Computed values

Crystal, Symmetry, Case, Theory, Remark, Result, measured
hexagonal Mn₃Sn, -, 600 K, r2SCAN, "metallic, and in good metals electrons carry most of the heat; the lattice part leaves out scattering by electrons, so may be too high", lattice thermal conductivity (a) 2.4 W/(m K); lattice thermal conductivity (b) 2.4 W/(m K); lattice thermal conductivity (c) 3.1 W/(m K), -
rhombohedral Sr₇CaPt₂O₁₂, R32, 300 K, r2SCAN, -, lattice thermal conductivity (a) 3.7 W/(m K); lattice thermal conductivity (b) 3.7 W/(m K); lattice thermal conductivity (c) 4.7 W/(m K), -
chalcopyrite BeSnN₂, -, 600 K, r2SCAN, -, lattice thermal conductivity (a) 11 W/(m K); lattice thermal conductivity (b) 11 W/(m K); lattice thermal conductivity (c) 10 W/(m K), -
monoclinic BaV(PO₄)₂, C2/m, 600 K, r²SCAN+U, -, lattice thermal conductivity 1.6 W/(m K); isotopically pure lattice thermal conductivity 1.6 W/(m K); lattice thermal conductivity in 100 nm grains 1.5 W/(m K); lattice thermal diffusivity 0.59 mm²/s; isochoric heat capacity 2.65 MJ/(m³ K); heat capacity weighted anharmonic linewidth percent of frequency 7.0, -
monoclinic Ba₂Gd₂Si₄O₁₃, C2/c, 600 K, r2SCAN, -, lattice thermal conductivity 1.6 W/(m K); isotopically pure lattice thermal conductivity 1.6 W/(m K); lattice thermal conductivity in 100 nm grains 1.4 W/(m K); lattice thermal diffusivity 0.58 mm²/s; isochoric heat capacity 2.69 MJ/(m³ K); heat capacity weighted anharmonic linewidth percent of frequency 3.4, -
monoclinic boron carbide, Cm, 300 K, r2SCAN, -, lattice thermal conductivity 150 W/(m K); isotopically pure lattice thermal conductivity 180 W/(m K); lattice thermal conductivity in 100 nm grains 39 W/(m K); lattice thermal diffusivity 65 mm²/s; isochoric heat capacity 2.38 MJ/(m³ K); heat capacity weighted anharmonic linewidth percent of frequency 0.18, "B4C (R-3m): thermal conductivity 29 W/(m K) (ceramic, hot pressed)"
tetragonal Na₂Zn₂O₃, P4₃2₁2, 300 K, r2SCAN, -, lattice thermal conductivity 3.7 W/(m K); isotopically pure lattice thermal conductivity 3.7 W/(m K); lattice thermal conductivity in 100 nm grains 2.7 W/(m K); lattice thermal diffusivity 1.3 mm²/s; isochoric heat capacity 2.77 MJ/(m³ K); heat capacity weighted anharmonic linewidth percent of frequency 3.5, -
double perovskite Sr₂NdTaO₆, -, 300 K, r2SCAN, -, lattice thermal conductivity (a) 2.3 W/(m K); lattice thermal conductivity (b) 2.3 W/(m K); lattice thermal conductivity (c) 2.2 W/(m K), -
L12 trinickel aluminide, -, 600 K, r2SCAN, "metallic, and in good metals electrons carry most of the heat; the lattice part leaves out scattering by electrons, so may be too high", lattice thermal conductivity 9.5 W/(m K); isotopically pure lattice thermal conductivity 9.7 W/(m K); lattice thermal conductivity in 100 nm grains 7.8 W/(m K); lattice thermal diffusivity 2.6 mm²/s; isochoric heat capacity 3.68 MJ/(m³ K); heat capacity weighted anharmonic linewidth percent of frequency 2.2, -
thenardite-type cadmium orthosilicate, -, 600 K, r2SCAN, -, lattice thermal conductivity 2.1 W/(m K); isotopically pure lattice thermal conductivity 2.1 W/(m K); lattice thermal conductivity in 100 nm grains 1.8 W/(m K); lattice thermal diffusivity 0.69 mm²/s; isochoric heat capacity 3.01 MJ/(m³ K); heat capacity weighted anharmonic linewidth percent of frequency 7.2, -
rhombohedral RbGdS₂, R-3m, 600 K, r²SCAN+rVV10, -, lattice thermal conductivity 2.0 W/(m K); isotopically pure lattice thermal conductivity 2.0 W/(m K); lattice thermal conductivity in 100 nm grains 1.7 W/(m K); lattice thermal diffusivity 1.4 mm²/s; isochoric heat capacity 1.48 MJ/(m³ K); heat capacity weighted anharmonic linewidth percent of frequency 3.8, -
ZnMnAsO6, P-31c, at 300 K, r²SCAN+U, "metallic, and in good metals electrons carry most of the heat; the lattice part leaves out scattering by electrons, so may be too high", lattice thermal conductivity (a) 6.1 W/(m K); lattice thermal conductivity (b) 6.1 W/(m K); lattice thermal conductivity (c) 4.1 W/(m K), -
monoclinic AgCuCrF₆, C2/c, 300 K, r²SCAN+U, -, lattice thermal conductivity (a) 1.5 W/(m K); lattice thermal conductivity (b) 1.4 W/(m K); lattice thermal conductivity (c) 0.75 W/(m K), -
trigonal GaSiPS, P3m1, 300 K, r²SCAN+rVV10, -, lattice thermal conductivity 41 W/(m K); isotopically pure lattice thermal conductivity 43 W/(m K); lattice thermal conductivity in 100 nm grains 16 W/(m K); lattice thermal diffusivity 25 mm²/s; isochoric heat capacity 1.66 MJ/(m³ K); heat capacity weighted anharmonic linewidth percent of frequency 0.42, -
FeGe(BO3)2, P-1, at 600 K, r²SCAN+U, -, lattice thermal conductivity (a) 8.6 W/(m K); lattice thermal conductivity (b) 8.5 W/(m K); lattice thermal conductivity (c) 6.0 W/(m K), -
triclinic NiSnF₄, P-1, 300 K, r²SCAN+U, -, lattice thermal conductivity (a) 1.5 W/(m K); lattice thermal conductivity (b) 1.5 W/(m K); lattice thermal conductivity (c) 1.3 W/(m K), -